Simulation summary

We ran r2SCAN on Lu on Hf's site next to interstitial Cu in monoclinic HfO2 [P21/c] (charge 0, atom: Lu with 7 O at 2.20 to 2.30 Å and 1 Cu at 2.70 Å, part of the defect) and found that its Bader charge of Lu (ground state) is 2.17 e.